Calculations on F atom elimination from InHFCl upon gas-phase electron capture to leave the InHCl⁻ anion with CCSD(T)//ωB97X-D3(BJ) (remark: not checked against measurements) yield a thermodynamic threshold energy at 0 K of 2.61 eV.
Calculations on dissociative ionization of gaseous SiOBr into SiBr + O⁺ + 2 e⁻ by electron impact with PBE0-D3(BJ)//ωB97X-D3(BJ) (remark: not checked against measurements) yield a thermodynamic threshold energy at 0 K of 19.32 eV.
Calculations on the gas-phase dissociative ionization e⁻ + TaF4(OSiMe3) → TaF3(OSiMe3)⁺ + F + 2 e⁻ with ωB97M-V//ωB97X-D3(BJ) (remark: not checked against measurements) yield a thermodynamic threshold energy at 0 K of 12.42 eV.
Calculations on the electron-attachment-induced cleavage of vapor-phase YCl₂Br into neutral YCl₂ and the atomic bromine anion with CCSD(T)//ωB97X-D3(BJ) (remark: not checked against measurements) yield a thermodynamic threshold energy at 0 K of 1.38 eV.
Calculations on the gas-phase dissociative electron attachment e⁻ + GaMe2(tBu) → GaMe(tBu) + CH3⁻ with r2SCAN-D4//ωB97X-D3(BJ) (remark: not checked against measurements) yield a thermodynamic threshold energy at 0 K of 3.05 eV.
Calculations on the gas-phase dissociative electron attachment e⁻ + Me2NNH2 → NMe2 + NH2⁻ (parent molecule: 1,1-dimethylhydrazine) with ωB97M-V//ωB97X-D3(BJ) (remark: not checked against measurements) yield a thermodynamic threshold energy at 0 K of 1.92 eV.
Calculations on the gas-phase electron-impact dissociative ionization e + Al(CF₃)Cl → AlCl⁺ + CF₃ + 2e with B2GP-PLYP-D3(BJ)//ωB97X-D3(BJ) (remark: not checked against measurements) yield a thermodynamic threshold energy at 0 K of 10.38 eV.
With B2GP-PLYP-D3(BJ)//ωB97X-D3(BJ), we obtain for the fragmentation of gaseous La(OH) into La⁻ and OH upon electron attachment (remark: not checked against measurements; an atom's spin-orbit lowering may be too small) a thermodynamic threshold energy at 0 K of 5.11 eV.
With PBE0-D3(BJ)//ωB97X-D3(BJ), we obtain for dissociative electron capture by Ga(SiH₃)₂ in the gas phase giving Ga(SiH₃) + SiH₃⁻ (remark: not checked against measurements) a thermodynamic threshold energy at 0 K of 0.20 eV.
With PBE0-D3(BJ)//ωB97X-D3(BJ), we obtain for I atom elimination from TaI₅ upon gas-phase electron capture to leave the TaI₄⁻ anion (remark: not checked against measurements) a thermodynamic threshold energy at 0 K of -0.39 eV.
With CCSD(T)//ωB97X-D3(BJ), we obtain for the gas-phase dissociative electron attachment e⁻ + SnHBr3 → SnHBr2 + Br⁻ (remark: not checked against measurements) a thermodynamic threshold energy at 0 K of -0.10 eV.
With r2SCAN-D4//ωB97X-D3(BJ), we obtain for the gas-phase dissociative ionization e⁻ + Ti(MeCp)F3 → TiF3 + MeCp⁺ + 2 e⁻ (remark: not checked against measurements; a ground state's spin is unsure) a thermodynamic threshold energy at 0 K of 11.10 eV.
With ωB97M-V//ωB97X-D3(BJ), we obtain for the gas-phase ion-pair formation e⁻ + ZnCl(OSiH3) → ZnCl⁻ + SiH3O⁺ (rearranged) + e⁻ (remark: not checked against measurements) a thermodynamic threshold energy at 0 K of 8.33 eV.
With CCSD(T)//ωB97X-D3(BJ), we obtain for the SnBr⁺ + O + 2e⁻ channel in electron ionization of gaseous SnOBr (remark: not checked against measurements) a thermodynamic threshold energy at 0 K of 10.42 eV.
With PBE0-D3(BJ)//ωB97X-D3(BJ), we obtain for the gas-phase dissociative electron attachment e⁻ + PhNO2 → Ph + NO2⁻ (parent molecule: nitrobenzene) (remark: not checked against measurements) a thermodynamic threshold energy at 0 K of 1.01 eV.
Calculations on the gas-phase dissociative electron attachment e⁻ + BuPO3H2 → CH2CH2P(O)(OH)2⁻ (rearranged) + C2H5 (parent molecule: butylphosphonic acid) with ωB97M-V//ωB97X-D3(BJ) (remark: not checked against measurements) yield a thermodynamic threshold energy at 0 K of 0.32 eV.